Computed values

Q: What does GGA-PBEsol give for the (010) surface plane of Cd₃SSeTe (Cm) (4.3 Å film)?
A: The surface energy is 0.3 J/m2.

Q: What does PET-OMAD-S (machine-learned potential) give for the (100) surface plane of Au₃In (I4/mmm) (8.3 Å film)?
A: The surface energy is 1.0 J/m2.

Task: estimate the GGA-PBE result for a (111) film of Co (about 8 Å thick).
Answer: density of states within about 0.2 eV of the Fermi level 0.811 states/eV per atom, spin polarisation near the Fermi level -62.36 % and largest spin moment on one atom 1.773 μB

Q: What does vdW-DF-C09 give for a neutral H vacancy in HAlO2 (Cmc21) (32-atom cell, from the pure elements) (remark: doubtful: it includes the strain energy of another functional's geometry)?
A: The defect formation energy is 3.2 eV.

Task: estimate the GGA-PBE result for the (0001) surface plane of Pb₃Sn (P6₃/mmc) (14.1 Å film).
Answer: density of states within about 0.2 eV of the Fermi level 0.731 states/eV per atom

Q: What does LDA give for Ta substituting for W in WMoSe2Te2 (P-6m2) (1 in 4)?
A: The calculated widest gap near the Fermi level is 0.221 eV and the calculated gap between filled and empty levels is 0.000 eV.

Q: What does GGA-PBEsol give for a Ge-on-Al substitution (GeAl) in Ti₄AlC₂Sb (P6̄m2) (1 in 4)?
A: The density of states within about 0.4 eV of the Fermi level is 0.503 states/eV per atom.

Task: estimate the r2SCAN+D3(BJ)-ATM result for KNaY₄Cu₂S₈ (Amm2).
Answer: energy of formation -2.0 eV/atom

Q: What does LDA give for a neutral O vacancy defect (VO) (site 2 of 8) in SnSi₂GeO₈ (P1) (24-atom cell)?
A: The calculated widest gap near the Fermi level is 3.504 eV and the calculated gap between filled and empty levels is 3.504 eV.

Q: What does GGA-PBEsol give for the (112̄0) surface plane of AlCo (P6̄m2) (8.1 Å film)?
A: The net moment is 0.3 μB/atom.

Q: What does r2SCAN+rVV10 give for a Fe-on-Rh substitution (FeRh) in shandite-type Rh₃Sn₂S₂ (8.33% Fe) (remark: doubtful)?
A: The density of states within about 0.4 eV of the Fermi level is 0.407 states/eV per atom.

Q: What does GGA-PBE give for the (110) surface plane of B2 MgY (13.4 Å film)?
A: The surface energy is 1.0 J/m2.

In experiments on ZnO (wurtzite, P63mc), the electron affinity is 4.35 eV.
Q: What does GGA-PBE give for the (110) surface plane of ZnO (F4̄3m) (6.5 Å film)?
A: The electron affinity is 4.7 eV.

Task: estimate the PBE+D3(BJ) result for Al6As4BiSb (C222).
Answer: mean electron mass 0.10 m_e

Task: estimate the GGA-PBE result for the (100) surface plane of HfWTe₈ (P422) (6.6 Å film).
Answer: mean distance to the nearest neighbour 2.848 Å, distance between the film's outermost nuclei 4.362 Å and shortest distance between two atoms 2.826 Å

Task: estimate the GGA-PBE result for a Sn-on-As substitution (SnAs) in ilmenite-type LiAsO₃ (12.5% Sn).
Answer: net spin moment of the cell 0.999 μB and largest spin moment on one atom 0.080 μB

Q: What does r²SCAN give for the (100) surface of Al3Sn (I4/mmm) (10.6 Å film)?
A: The work function is 4.2 eV.

Task: estimate the r²SCAN result for the (010) surface plane of In₄AlSb₅ (Cm) (9.1 Å film).
Answer: electron affinity 3.8 eV

Q: What does LAK give for a neutral native Mo interstitial (Moᵢ) in NbMoSe₃Te (P3m1) (24-atom cell) (remark: doubtful: the average over energy may be far from the value at the Fermi level itself, and can even change the other way)?
A: The density of states within about 0.4 eV of the Fermi level is 0.437 states/eV per atom.

Q: What does GGA-PBE give for rhombohedral FeF₃ (R3̄c) (under +1.5% of biaxial strain in the (0001) plane) (remark: doubtful)?
A: The calculated widest gap near the Fermi level is 1.865 eV and the calculated gap between filled and empty levels is 1.865 eV.

Task: estimate the r²SCAN result for the (001) surface plane of Sc₂AlN₃ (I4/mmm) (13.1 Å film).
Answer: ionization energy 3.2 eV

Q: What does PET-OMat-S (machine-learned potential) give for the (111) surface plane of fluorite-type NiSi₂ (6.3 Å film)?
A: The surface energy is 1.1 J/m2.

Experiment gives LiF (Fm-3m) an electron affinity of 1 eV (nanostructure, 15 nm nanocrystalline film on Si(001), not epitaxial, (e).
Task: estimate the LDA result for the (001) surface plane of rock-salt LiF (17.6 Å film).
Answer: electron affinity 0.9 eV

Task: estimate the MACE-MPA-0 (machine-learned potential) result for Ti₂CO (R3̄m).
Answer: bulk modulus 213 GPa